When Cd3Zn3S5Se (P1) is calculated with r²SCAN, the lattice constant a is 3.991 Å, the lattice constant b is 6.644 Å and the lattice constant c is 10.56 Å.
We ran r2SCAN+rVV10 on an isolated sheet of orthorhombic Co2Te2ClBr (#25) (1-layer) and found that its cleavage energy is 0.32 J/m2.
When monoclinic Sc4Ni2GaGe4 (scandium nickel gallium germanide) (#12) is calculated with SevenNet-0 (machine-learned potential), the shear modulus (Hill average) is 33.89 GPa, the Young's modulus (Hill average) is 92.09 GPa, the Poisson's ratio (Hill average) is 0.358, the longitudinal speed of sound in a polycrystal is 5.125 km/s, the transverse speed of sound in a polycrystal is 2.407 km/s and the elastic Debye temperature is 313.9 K.
When the (110) surface of Ti3Co5Al2 (P4/mmm) (6.2 Å film) is calculated with r²SCAN (remark: doubtful), the net magnetic moment is 0.25 μB/atom.